Simulation summary

Within rVV10, NbReS3Se [P3m1] is found to have a net magnetization of 0.06 μB per atom. Within mBEEF, rhombohedral NiMnLa₂O₆ [R3̄] is found to have a net magnetization of 0.50 μB per atom. Measurements on NiMnLa2O6 (double perovskite, P21/c) find a saturation moment per atom of 0.496 μB (ceramic, low temperature).